Computed values

We ran derived from a search for surface states (r2SCAN) on X2-Y2SiO5 (remark: may differ on a face or cut of like energy) and found that its surface band gap as a percentage of the bulk gap at the semi-local level is 87 %. We ran derived from a search for surface states (r2SCAN) on CdAl2P4H4 (space group I-4) and found that its surface band gap as a percentage of the bulk gap at the semi-local level is 86 %. When Ag2Al6AsP3S4 (space group #6) is calculated with derived from a search for surface states (r2SCAN), the surface band gap as a percentage of the bulk gap at the semi-local level is 98 %. We ran derived from a search for surface states (r2SCAN+rVV10) on Nd3AsSe3 (space group #214) (remark: 4f levels left out) and found that its surface band gap as a percentage of the bulk gap at the semi-local level is 87 %. We ran derived from a search for surface states (r2SCAN) on YAsO4 (space group #125) and found that its surface band gap as a percentage of the bulk gap at the semi-local level is 100 %. When CuAlTe2 (space group #26) is calculated with derived from a search for surface states (r2SCAN), the surface band gap as a percentage of the bulk gap at the semi-local level is 100 %. We ran derived from a search for surface states (r2SCAN+rVV10) on Ra4In7AlTe16 (space group #6) (remark: may differ on a face or cut of like energy) and found that its surface band gap as a percentage of the bulk gap at the semi-local level is 98 %. We ran derived from a search for surface states (r2SCAN) on Ba2As2O7 (space group #2) and found that its surface band gap as a percentage of the bulk gap at the semi-local level is 95 %. We ran derived from a search for surface states (r2SCAN+rVV10) on Cd2SiTe4 (space group #82) and found that its surface band gap as a percentage of the bulk gap at the semi-local level is 71 %. When TlGaTe2 (space group #5) is calculated with derived from a search for surface states (r2SCAN) (remark: a learned potential puts a cut that couldn't be used 0.13 J/m² lower), the surface band gap as a percentage of the bulk gap at the semi-local level is 90 %. When Cu2BeSiSe2S2 (space group #7) is calculated with derived from a search for surface states (r2SCAN), the surface band gap as a percentage of the bulk gap at the semi-local level is 100 %. When SrCu2GeSe2S2 (space group P3121) is calculated with derived from a search for surface states (r2SCAN), the surface band gap as a percentage of the bulk gap at the semi-local level is 99 %. We ran derived from a search for surface states (r2SCAN) on SrBe2P2 (space group #139) and found that its surface band gap as a percentage of the bulk gap at the semi-local level is 98 %. We ran derived from a search for surface states (r2SCAN+rVV10) on Cd2BeTe3 (space group Cmc21) (remark: may differ on a face or cut of like energy) and found that its surface band gap as a percentage of the bulk gap at the semi-local level is 100 %. We ran derived from a search for surface states (r2SCAN) on AgGaSi3H2Br3 (space group #12) and found that its surface band gap as a percentage of the bulk gap at the semi-local level is 100 %. When Ag2ZnBe3Al2Te8 (space group #1) is calculated with derived from a search for surface states (r2SCAN+rVV10), the surface band gap as a percentage of the bulk gap at the semi-local level is 94 %. We ran derived from a search for surface states (r2SCAN) on BeGeN2 (space group #33) (remark: may differ on a face or cut of like energy) and found that its surface band gap as a percentage of the bulk gap at the semi-local level is 73 %. We ran derived from a search for surface states (r2SCAN) on BeSi4O9 (space group #5) and found that its surface band gap as a percentage of the bulk gap at the semi-local level is 98 %. When AgMgBeAlTe4 (space group I-4) is calculated with derived from a search for surface states (r2SCAN+rVV10) (remark: may differ on a face or cut of like energy), the surface band gap as a percentage of the bulk gap at the semi-local level is 87 %. When Ca3CdO4 (space group #65) is calculated with derived from a search for surface states (r2SCAN) (remark: may differ on a face or cut of like energy), the surface band gap as a percentage of the bulk gap at the semi-local level is 81 %. We ran derived from a search for surface states (r2SCAN+rVV10) on CaMg2Te3 (space group #194) (remark: may differ on a face or cut of like energy) and found that its surface band gap as a percentage of the bulk gap at the semi-local level is 85 %. We ran derived from a search for surface states (r2SCAN+rVV10) on Cd4Te3Se (space group #25) (remark: may differ on a face or cut of like energy) and found that its surface band gap as a percentage of the bulk gap at the semi-local level is 100 %. We ran derived from a search for surface states (r2SCAN) on Ga2Si2O7 (space group C2/c) (remark: may differ on a face or cut of like energy) and found that its surface band gap as a percentage of the bulk gap at the semi-local level is 87 %. When Mg3SeS2 (space group #63) is calculated with derived from a search for surface states (r2SCAN+rVV10) (remark: may differ on a face or cut of like energy), the surface band gap as a percentage of the bulk gap at the semi-local level is 85 %.